DFT results

Compound  Symmetry  System  Functional  Remark  Result  experiment
SnWS2Se2  P2/m  at 1 GPa  rev-vdW-DF2  -  density of electronic states g(E) within roughly 0.2 eV on either side of the Fermi level 0.405 states/eV per atom  -
HfZr2O6  I4/mmm  at 12 GPa  PBEsol  -  unit-cell parameter a 3.522 Å; cell parameter along the c axis 14.94 Å; mass density 8.187 g/cc; mean NN distance 2.154 Å; d_min(Zr–first shell) 2.160 Å; maximum distance from Zr to its first-shell neighbors 2.161 Å  -
trigonal ordered Cd0.5Zn0.5S  P3m1, #156  -  LDA  -  formation energy -0.8 eV per atom  -
trigonal KNaGe7  P3m1, #156  -  PET-OMat-S (machine-learned potential)  without LO-TO splitting  highest optical phonon frequency at Γ 179 1/cm  -
orthorhombic AsBiO4  Cmcm, #63  -  LDA+U  -  effective mass of electrons 0.48 m_0  -
monoclinic Ga5AlBi6  Cm, #8  -  PET-OMat-S (machine-learned potential)  -  Hill shear modulus 19.07 GPa; VRH-averaged elastic modulus E 48.62 GPa; isotropic Poisson ratio (VRH) 0.275; speed of sound (longitudinal, polycrystalline) 3.039 km s⁻¹; polycrystalline shear wave velocity 1.693 km s⁻¹; Debye temperature from elastic constants 173.4 K  -
tetragonal CuFe7C2  P4/mmm, #123  -1.5% biaxial strain in the (001) plane, other dimensions held  LDA  doubtful  DOS(E_F) 0.600 states/eV per atom; E(ε) − E(0) 9.745 meV/atom  -
Si-III  -  at 1.5 GPa  SCC-DFTB (tight binding)  without LO-TO splitting  highest optical phonon frequency at Γ 474 1/cm  Si (Fd-3m) at ambient pressure: highest zone-centre phonon 520 cm⁻¹ (Raman scattering)